Calculations on Ba2GaF8 in P-1 with r2SCAN yield a 45 component of the elastic stiffness tensor in Voigt notation of 8.3 GPa, a 46 component of the elastic stiffness tensor in Voigt notation of 0.8 GPa and a 56 component of the elastic stiffness tensor in Voigt notation of -9.0 GPa.

With r2SCAN+rVV10, we obtain for C$_9$H$_{12}$Cu$_2$N$_8$O$_3$ in P$\bar{1}$, #2 a 11 component of the elastic stiffness tensor in Voigt notation of 34.1 GPa, a 12 component of the elastic stiffness tensor in Voigt notation of 14.7 GPa, a 13 component of the elastic stiffness tensor in Voigt notation of 12.3 GPa, a 22 component of the elastic stiffness tensor in Voigt notation of 26.0 GPa, a 23 component of the elastic stiffness tensor in Voigt notation of 17.7 GPa and a 33 component of the elastic stiffness tensor in Voigt notation of 31.0 GPa.

Calculations on BiVO$_3$F in P2$_1$/c, #14 with r2SCAN+U yield a 11 component of the elastic stiffness tensor in Voigt notation of 69.9 GPa, a 12 component of the elastic stiffness tensor in Voigt notation of 37.4 GPa, a 13 component of the elastic stiffness tensor in Voigt notation of 45.0 GPa, a 22 component of the elastic stiffness tensor in Voigt notation of 115 GPa, a 23 component of the elastic stiffness tensor in Voigt notation of 45.1 GPa and a 33 component of the elastic stiffness tensor in Voigt notation of 183 GPa.

Calculations on SrAlSi$_5$O$_2$N$_7$ in P1, #1 with r2SCAN yield a 45 component of the elastic stiffness tensor in Voigt notation of 4.1 GPa, a 46 component of the elastic stiffness tensor in Voigt notation of -10.5 GPa and a 56 component of the elastic stiffness tensor in Voigt notation of -30.7 GPa.